DFT results

formula; space group; theory; result
rhombohedral Sn4SbP2; R-3m, #166; r²SCAN+rVV10; "average Sn Bader charge 0.59 e; average Sb Bader charge -0.52 e; average P Bader charge -0.92 e"
LaScCu2; R-3m; r2SCAN meta-GGA; "reflectivity at 450 nm 51 %; reflectivity at 550 nm 51 %; reflectivity at 633 nm 59 %; reflectivity at 650 nm 58 %"
tetragonal MgV2Pt9; P4/mmm, #123; r2SCAN meta-GGA; "nearest-neighbour V–Pt distance 2.69 angstrom; d_NN(Pt–Pt) 2.74 angstrom; nearest-neighbour Mg–Pt distance 2.75 angstrom"
monoclinic Li3BaP2; C2/m, #12; r²SCAN shifted to the HSE06 gap; "theoretical absorption onset relative to the band gap 0.67 eV; lowest photon energy with direct absorption coefficient α_dir ≥ 10 μm⁻¹ 2.61 eV; direct contribution to the absorption coefficient at 589 nm 7.0 per μm; photovoltaic efficiency limit of a 0.5 μm film from direct optical transitions 17.6 %"
Bi2TeS5; Cmcm; r²SCAN with spin–orbit coupling; "magnitude of the valence-band spin splitting 0.00 meV; coefficient α of the SOC-induced valence-band spin splitting 0.00 eV Å; conduction-electron spin splitting 0.00 meV; k-linear conduction-band spin-splitting coefficient 0.00 eV Å"
hexagonal Mo15S19; P63/m, #176; HSE06 hybrid DFT; maximum absolute local magnetic moment on Mo (atomic-sphere integration) 0.16 Bohr magnetons
rhombohedral LaFeSi2; R-3m, #166; r2SCAN meta-GGA; "Bader volume averaged over La sites 22.7 Å3; Bader volume averaged over Fe sites 15.3 Å3; Bader volume averaged over Si sites 18.3 Å3"
monoclinic La6As5; C2/m, #12; r²SCAN+rVV10; "11 component of the elastic stiffness tensor in Voigt notation 101 GPa; 12 component of the elastic stiffness tensor in Voigt notation 29.3 GPa; 13 component of the elastic stiffness tensor in Voigt notation 41.7 GPa; 22 component of the elastic stiffness tensor in Voigt notation 102 GPa; 23 component of the elastic stiffness tensor in Voigt notation 41.5 GPa; 33 component of the elastic stiffness tensor in Voigt notation 91.8 GPa"
tetragonal Ca3In2; P42/mnm, #136; r2SCAN meta-GGA; density of electronic states at ε_F 0.58 per eV per atom
triclinic C12H12Cl4N2O2U; P-1, #2; r²SCAN+rVV10; effective mass m_n* for electrons 24° away from [10−1] 31 mₑ
trigonal LaTiSbO6; P-31c, #163; r2SCAN meta-GGA; "La 5d orbital occupancy per atom 1.0; barycentre of the filled part of the La 5d band referenced to the valence band edge E_v -2.28 eV; La 4f orbital occupancy per atom 0.2; barycentre of the filled part of the La 4f band referenced to the valence band edge E_v -1.20 eV; Ti 3d orbital occupancy per atom 1.9; barycentre of the filled part of the Ti 3d band referenced to the valence band edge E_v -2.56 eV"
C3H5N2NaO4S; P21/c; r²SCAN+rVV10; "S NQCC (absolute value) 0.953 MHz; highest zero-field quadrupole resonance frequency of the S nuclei 0.502 MHz"
tetragonal Pd7AgAs2; I4/mmm, #139; r2SCAN meta-GGA; resistivity–mean free path product along the worst axis 17.2 ×10⁻¹⁶ Ω m²
tetragonal ordered Ta0.5Nb2.5Mo2; P4/mmm, #123; r2SCAN meta-GGA; resistivity–mean free path product along the worst axis 9.91 ×10⁻¹⁶ Ω m²
tetragonal NbPd9Sb2; P4/mmm, #123; r2SCAN meta-GGA; "volume-normalized absorption cross section of a small nanosphere in water (400–700 nm) 13 μm²/μm³; volume-normalized absorption cross section of a small nanosphere in water (700–1350 nm) 3.9 μm²/μm³"
orthorhombic Ba3Zn2Ge3; Cmcm, #63; r2SCAN meta-GGA; "Bader volume averaged over Ba sites 28.2 Å3; Bader volume averaged over Zn sites 20.3 Å3; Bader volume averaged over Ge sites 30.9 Å3"
hexagonal Sr2LaZn6; P6/mmm, #191; r2SCAN meta-GGA; "imaginary part of the interband dielectric function at 0.5 eV 69; imaginary part of the interband dielectric function at 0.75 eV 43; imaginary part of the interband dielectric function at 1 eV 33; imaginary part of the interband dielectric function at 1.25 eV 24; imaginary part of the interband dielectric function at 1.5 eV 14; imaginary part of the interband dielectric function at 2 eV 7.6"
hexagonal Nb2Ni12P7; P-6, #174; r2SCAN meta-GGA; mean imaginary part of the interband dielectric function from 800 to 2500 nm 43
cubic EuAmZrTiO6; F-43m, #216; r²SCAN+U; "O 2p orbital occupancy per atom 4.9; centroid of the occupied O 2p PDOS (E_F = 0) -5.26 eV"
Ti4WBi2; I4/mcm; r2SCAN meta-GGA; "maximum sphere-projected spin moment 0.21 Bohr magnetons; splitting between spin-up and spin-down bands averaged over the top 1 eV of filled states 0.034 eV; mean spin-splitting energy over the first 1 eV of the unoccupied bands 0.041 eV; max. current spin polarization P_max 9 %; energy of the most stable non-altermagnetic spin configuration with respect to the most stable altermagnetic one -2.6 meV per magnetic atom"
hexagonal NaMgBr3; P-6c2, #188; r²SCAN+rVV10; CBM effective mass 0.32 mₑ
UMo13P9; P-6m2; r2SCAN meta-GGA; "reflectivity at 450 nm 54 %; reflectivity at 550 nm 53 %; reflectivity at 633 nm 56 %; reflectivity at 650 nm 57 %"
monoclinic Rb4AuHCl2; P2/m, #10; r²SCAN+rVV10; CBM effective mass 0.56 mₑ
tetragonal HfZr2InB; P4/mmm, #123; r2SCAN meta-GGA; "imaginary part of the interband dielectric function at 3 eV 21; imaginary part of the interband dielectric function at 5 eV 7.6"
tetragonal Fr2AgF8; I4/mmm, #139; r²SCAN shifted to the HSE06 gap; "n_o(589 nm) 1.71; RI at 589 nm (along c) 2.53"
tetragonal Ca2Ni4PdAs3; P-4m2, #115; r2SCAN meta-GGA; "Bader volume averaged over Ca sites 12.8 Å3; Bader volume averaged over Ni sites 13.8 Å3; Bader volume averaged over Pd sites 18.6 Å3; Bader volume averaged over As sites 20.4 Å3"
tetragonal Cs2MgI2Br2; I4/mmm, #139; HSE06 hybrid DFT; theoretical band-gap energy 3.97 eV
Ba2PdBi6; P-3m1; r²SCAN+rVV10; ΔE_f -0.54 eV per atom
orthorhombic HgMnGeS3; Cmcm, #63; HSE06 hybrid DFT; theoretical band-gap energy 0.00 eV
hexagonal CsNiH3; P63/mmc, #194; r²SCAN shifted to the HSE06 gap; "n_o(589 nm) 1.91; RI at 589 nm (along c) 3.01"
orthorhombic MgRuSi; Fmmm, #69; r2SCAN meta-GGA; mean imaginary part of the interband dielectric function from 800 to 2500 nm 23
cubic MnAgAu2; Fm-3m, #225; r2SCAN meta-GGA; volume per atom 17.1 Å^3/atom